Crystal, Case, Theory, Remark, PKa at 25 °C
the aqueous equilibrium [Ta(OH)4(H2O)2]⁺ ⇌ [TaO(OH)3(H2O)2] + H⁺, -, PBE0-D3(BJ)/SMD//B3LYP-D4 with no outer waters and a literature proton hydration energy, the same calculation in ωB97M-V/SMD missed its lab check; the method's mean absolute error on like measurements is 4.1 log units, 4.0
dissociation of aqueous [CrO₂(O₂)(H₂O)] into H⁺ and [CrO₂(O₂)(OH)]⁻, "ligand, in any protonation state: peroxide", PBE0-D3(BJ)/SMD//B3LYP-D4 with no outer waters and a literature proton hydration energy, the same calculation in ωB97M-V/SMD missed its lab check; the method's mean absolute error on like measurements is 4.1 log units, -2.6
dissociation of [CrO₂(O₂)(OH)]⁻ into [CrO₃(O₂)]²⁻ and H⁺ in water, "ligand, in any protonation state: peroxide", ωB97M-V/SMD//B3LYP-D4 with 12 explicit outer waters plus a DLPNO-CCSD(T) correction found without them, the same calculation in ωB97M-V/SMD missed its lab check; the method's mean absolute error on like measurements is 1.9 log units; a large T1 diagnostic, 15.0
ionization of [Mg(NH₂OH)(H₂O)₅]²⁺ in water to H⁺ and the conjugate base [Mg(NH₂OH)(OH)(H₂O)₄]⁺, "ligand, in any protonation state: hydroxylamine", PBE0-D3(BJ)/SMD//B3LYP-D4 with 12 explicit outer waters, the same calculation in ωB97M-V/SMD missed its lab check; the method's mean absolute error on like measurements is 2.2 log units, 6.7
the aqueous equilibrium [WO(C6H4O2)(OH)2(H2O)] ⇌ [WO2(C6H4O2)(OH)(H2O)]⁻ + H⁺, "ligand, in any protonation state: catecholate", ωB97M-V/SMD//B3LYP-D4 with 12 explicit outer waters plus a DLPNO-CCSD(T) correction found without them, the same calculation in ωB97M-V/SMD missed its lab check; the method's mean absolute error on like measurements is 1.9 log units, -0.3
dissociation equilibrium [Pb(C₂H₃N₃)(H₂O)₅]²⁺ ⇄ H⁺ + [Pb(C₂H₂N₃)(H₂O)₄]⁺ + H₂O in aqueous medium, "ligand, in any protonation state: 1,2,4-triazole", PBE0-D3(BJ)/SMD//B3LYP-D4 with 12 explicit outer waters, the same calculation in ωB97M-V/SMD missed its lab check; the method's mean absolute error on like measurements is 2.2 log units, 5.6
dissociation of [CrO₃(OH)]⁻ into [CrO₄]²⁻ and H⁺ in water, -, PBE0-D3(BJ)/SMD//B3LYP-D4 with 12 explicit outer waters, the same calculation in ωB97M-V/SMD missed its lab check; the method's mean absolute error on like measurements is 2.2 log units, 3.8
dissociation of aqueous [Sb(C₃H₂O₄)(OH)(H₂O)₂] into H⁺ and [Sb(C₃H₂O₄)(OH)₂(H₂O)]⁻, "ligand, in any protonation state: malonate", PBE0-D3(BJ)/SMD//B3LYP-D4 with 12 explicit outer waters, the same calculation in ωB97M-V/SMD missed its lab check; the method's mean absolute error on like measurements is 2.2 log units, 5.6